When Cu at infinite dilution in tetragonal Ti2CN (space group P4/mmm) is calculated with r²SCAN, the heat of solution of Cu is 2.97 eV, the heat of solution of Cu at saturation is 2.97 eV, the change of volume by one atom of Cu is 8.8 Å³ and the excess of the heat at saturation over that from the element is 0.00 eV.
We ran r2SCAN+rVV10 on orthorhombic Al3AsS3 (space group Pmn21) and found that its bulk modulus is 43 GPa.
We ran r2SCAN+rVV10 on a (100) slab of orthorhombic CdBeS2 (space group Pna21) and found that its ionization potential is 6.45 eV.
We ran r2SCAN+rVV10 on Nb2GeC MAX phase and found that its energy of formation is -0.62 eV per atom.
We ran r²SCAN on triclinic Ca2Pd5O12 (space group P-1) and found that its density is 5.36 g/cm³, its energy above competing phases is 29 meV/atom and its cohesive energy is 4.19 eV/atom.
When a (0001) slab of trigonal Al3GeSe2 (space group P3m1) is calculated with r²SCAN, the surface energy is 0.03 J/m².
We ran r²SCAN on tetragonal Ta14HgTe2Se2 (space group P-4m2) and found that its theoretical band gap is 0.00 eV.
We ran r2SCAN+D4 on W12Po2Se11S11 (space group Cm) and found that its density is 8.74 g/cm³ and its energy above competing phases is 43 meV/atom.
We ran r2SCAN+rVV10 on monoclinic LiCd3InS5 (space group Pm) and found that its energy of formation is -0.84 eV per atom.
We ran HSE on orthorhombic CsLiMg2Te3 (space group P2221) and found that its theoretical least direct gap is 2.99 eV and its theoretical band gap with spin-orbit coupling is 2.81 eV.
We ran r2SCAN+rVV10 on rhombohedral Ba4N2I (space group R-3m) and found that its mean surface energy of the equilibrium shape is 0.32 J/m², its flatness of the equilibrium shape is 1, its elongation of the equilibrium shape is 1.03, its sphericity of the equilibrium shape is 0.87 and its formation energy of a 5 nm particle is -0.921 eV per atom.
When trigonal In3As2 (space group P-3m1) is calculated with r2SCAN+rVV10, the bulk modulus is 36 GPa.
We ran r2SCAN+rVV10 on trigonal NiZrTe2 (space group P3m1) and found that its energy of formation is -0.73 eV per atom.
We ran r²SCAN on a (100) slab of monoclinic Mg5TeSe3S (space group P21) and found that its surface energy is 0.48 J/m².
We ran r2SCAN+rVV10 on Sn3Ge19Si4 (space group C2) and found that its theoretical band gap is 0.58 eV.
We ran r²SCAN on triclinic KTl3Zn2B4O10 (space group P-1) and found that its net moment is 0.00 μB per atom.